ZrCo5 (space group F-43m) by PET-OMat-S (machine-learned potential) (remark: without LO-TO splitting) → highest phonon wavenumber at q = 0 (without LO–TO splitting) 343 cm⁻¹
SrAu3Ga (space group P4/nmm, #129) by SevenNet-0 (machine-learned potential) (remark: without LO-TO splitting) → highest phonon wavenumber at q = 0 (without LO–TO splitting) 204 cm⁻¹
NaAgZn2F6 (space group P4/mmm) by PET-MAD-S 1.6 (machine-learned potential) (remark: without LO-TO splitting) → highest phonon wavenumber at q = 0 (without LO–TO splitting) 493 cm⁻¹
Ru6CoIr (space group Pm-3, #200) by MACE-MPA-0 (machine-learned potential) (remark: without LO-TO splitting) → highest phonon wavenumber at q = 0 (without LO–TO splitting) 315 cm⁻¹
WPdNi2Ge2 (space group P4mm, #99) by MACE-MPA-0 (machine-learned potential) (remark: without LO-TO splitting) → highest phonon wavenumber at q = 0 (without LO–TO splitting) 271 cm⁻¹
ZnHg4S2Se3 (space group Imm2) by PET-MAD-S 1.6 (machine-learned potential) (remark: without LO-TO splitting) → highest phonon wavenumber at q = 0 (without LO–TO splitting) 248 cm⁻¹
Ir3CuAl4 (space group P2/m, #10) by MACE-MPA-0 (machine-learned potential) (remark: without LO-TO splitting) → highest phonon wavenumber at q = 0 (without LO–TO splitting) 348 cm⁻¹
C9H9ClO3 (space group P21, #4) by rVV10 (remark: without LO-TO splitting) → highest phonon wavenumber at q = 0 (without LO–TO splitting) 3138 cm⁻¹